Simulation summary

Calculations on a C atom (bonded to 3 H and C; one of 4 alike) of intact adsorbed Hf(NEtMe)4 on hydroxylated monoclinic HfO2(-111), with 2.3 terminal OH, 2.3 bridging OH and 2.3 H2O per nm² (coverage 0.76 per nm²) with HSE06 ΔSCF on r2SCAN+rVV10 geometries (remark: not checked against measurements; at best metastable, as a reacted form is lower; a bond of the surface opens) yield a core-level C 1s binding-energy shift (relative to C bonded to 3 H and C in gaseous Hf(NEtMe)4) of -0.49 eV.

Calculations on a C atom (in CH3Cl3W; bonded to 3 H and W) of the adsorbed product of the step O-WCl4* + AlMe3 → O-WMeCl3* + AlMe2Cl (earlier: WCl5 binds at O-H and loses Cl as HCl) on α-cristobalite SiO2(101) slab with single (Q3) silanols at a coverage of 4.9 nm⁻² (adsorption density 0.61 nm⁻²) with HSE06 ΔSCF on r2SCAN+rVV10 geometries (remark: not checked against measurements; the product may have lower forms) yield a core-level C 1s binding-energy shift (relative to C bonded to 3 H and Al in gaseous AlMe3) of 0.14 eV.